Computed values

ω-Ti was studied in r2SCAN meta-GGA, where its lattice constant a equals 4.568 Å, its c lattice constant equals 2.825 Å, its density equals 4.672 g/cm³, its avg. NN distance rNN equals 2.700 Å and its min. internuclear distance equals 2.637 Å. As measured, it has a = 4.625, c = 2.813 Å (ω, hP2, metastable, decompressed). As measured, Ti (P63/mmc) has a density of 4.5 g/cm³ (298 K).
Within r2SCAN meta-GGA, a neutral Cu vacancy (site 4 of 4) in Au5Cu7 (C2/m) (36-atom cell) is found to have a N(E) within ~0.4 eV of EF of 0.284 states/eV per atom.
Within HSE03, ScNbSi (P4/nmm, no. 129) is found to have a calculated bandgap of 0.00 eV.
Within r2SCAN meta-GGA, a (001)-oriented surface of Ba₂Ag₂S₂Se (C2/m, no. 12) (5.9 Å film) is found to have an ionization potential of 4.35 eV.
Within r2SCAN meta-GGA, Yb_Sc in Sc₂IrO₆ (P4₂/mnm, no. 136) (1 in 8) (remark: doubtful) is found to have a N(E) within ~0.4 eV of EF of 0.739 states/eV per atom.
Ge_P in Mg₂BiPO₆ (Cmcm, no. 63) (1 in 4) was studied in r2SCAN meta-GGA, where its total spin moment ms of the cell equals 1 μB and its max. atomic spin moment ms equals 0.629 μB.
Within DFT (PBEsol), Nb_Pa in fluorite PaO₂ (1 in 8) is found to have a substitutional energy of 4.31 eV.
A thin (101)-oriented layer of Sr₂Sb₂Te (about 12 Å thick (on the ordered crystal's own axes)) was studied in HSE06 hybrid DFT (remark: doubtful), where its calculated bandgap equals 0.41 eV.
Within r2SCAN+SOC, neutral Rh_Al (next to 5 Al, 4 Rh, 4 Ru and 1 Ta) in TaRu₂RhAl₂ (P4mm, no. 99) (48-atom cell, from the pure elements) (remark: doubtful: it includes the strain energy of another functional's geometry) is found to have a formation energy E_f of 2.33 eV.
Mg3Pb4S3Se4 (R3m) was studied in AM05, where its E_form equals -0.80 eV/atom.
Se_S in BSF (Amm2, no. 38) (1 in 8) was studied in r2SCAN0, where its calculated largest gap near EF equals 4.463 eV and its calculated gap between the highest occupied and lowest unoccupied levels equals 4.463 eV.
W_Zr in LaZrTe₃ (C2/m, no. 12) (1 in 6) was studied in DFT (PBEsol), where its N(E) within ~0.4 eV of EF equals 0.413 states/eV per atom.
A (11-20)-oriented surface of Mo₂CSi (P-6m2, no. 187) (8.9 Å film) was studied in DFT (PBEsol), where its surface energy per unit area equals 2.68 J/m^2.
A (11-20)-oriented surface of LuScO₂ (R-3m, no. 166) (6.9 Å film) was studied in DFT-LDA, where its electron work function equals 2.85 eV.
Within r2SCAN+rVV10, Ga_Sc (site 1 of 2) in Y₃ScO₆ (R-3, no. 148) (1 in 4) is found to have a substitutional energy of 4.43 eV.
Within r2SCAN meta-GGA, a (010)-oriented surface of FePdSb₄ (P2₁/c, no. 14) (6.4 Å film) (remark: doubtful: the cells may differ in a second way, such as a distortion that only some of them made, so their differences needn't come from the stated change) is found to have a surface energy per unit area of 0.67 J/m^2.
Within LAK, a (010)-oriented surface of AgBi₂S₃Cl (P2₁/m, no. 11) (4.0 Å film) is found to have an ionization potential of 5.58 eV.
RaAg2SiSe4 (I222) was studied in HSE06 hybrid DFT, where its average volume per atom equals 27.5 Å3/atom.
Within r2SCAN meta-GGA, a thin (100)-oriented layer of Pd₂Au₂Bi (about 14 Å thick (on the ordered crystal's own axes), with Pt for the outermost Au) (remark: doubtful: the cells may differ in a second way, such as a distortion that only some of them made, so their differences needn't come from the stated change) is found to have a N(E) within ~0.2 eV of EF of 0.515 states/eV per atom.
Within DFT (PBEsol), a (100)-oriented surface of Hf₂Nb₃C₂N₃ (C2/m, no. 12) (13.8 Å film) is found to have a surface energy per unit area of 3.86 J/m^2.
Within r2SCAN+SOC, a (110)-oriented surface of Sc₄HfRu (P4/mmm, no. 123) (9.0 Å film) is found to have an electron work function of 3.43 eV.
A (010)-oriented surface of AuAsTe (Cm, no. 8) (6.0 Å film) was studied in r2SCAN meta-GGA (remark: doubtful: the gap is so narrow that the bands may be crossed or inverted), where its calculated smallest valence-to-conduction band gap at the same k-point equals 0.347 eV.
Within r2SCAN meta-GGA, the (110) surface of MnRuNiAl (F-43m) (6.2 Å film) is found to have a total magnetic moment per atom of 1.09 μ_B/atom.
Within PBEsol+U, Ga_Ti in geikielite (MgTiO₃) (1 in 8) is found to have a total spin moment ms of the cell of 0.997 μB and a max. atomic spin moment ms of 0.142 μB.
The (11-20) surface of Ba2PdGe (R3m) (6.7 Å film) was studied in WC, where its electron work function equals 1.81 eV.
Within DFT (PBEsol), a (001)-oriented surface of Zr₆NbRh₅ (Immm, no. 71) (13.7 Å film) is found to have an electron work function of 4.13 eV.
Within rMS-RPBEl, Zr_Y in YInGeS₄ (P2₁, no. 4) (1 in 4) (remark: doubtful: it includes the strain energy of another functional's geometry) is found to have a substitutional energy of 2.18 eV.
Within r2SCAN+D3(BJ), P_Se (site 5 of 5) in Hf₄ZrS₅Se₅ (Cm, no. 8) (1 in 10) is found to have a lattice constant a of 13.52 Å, a b-axis length of 3.687 Å, a c lattice constant of 14.15 Å, an average of the 3 shortest interatomic distances from the doping site of 2.553 Å and a ΔV/V (per-atom volumes) of -1.552 %.
A (101)-oriented surface of Tl₂SeBr₆ (I4/m, no. 87) (17.7 Å film) was studied in r2SCAN meta-GGA, where its calculated smallest valence-to-conduction band gap at the same k-point equals 2.009 eV.
Within DFT (PBEsol), neutral Si_Ti in TiSiO₄ (F-43m, no. 216) (24-atom cell, from the pure elements) is found to have a formation energy E_f of 1.07 eV.
Within DFT (PBEsol), neutral V_Cu in NbCo₄Cu (F-43m, no. 216) (24-atom cell) (remark: doubtful) is found to have a total spin moment ms of the cell of 11.6 μB.
Mo_Ru (site 4 of 5) in Ru₅Co₃ (P3m1, no. 156) (20% Mo) was studied in OFR2 (remark: doubtful: the run may have ended in a false, metastable or unconverged electronic or spin state), where its spin polarisation near the Fermi level equals -10.46 % and its total spin moment ms of the cell equals 2.909 μB.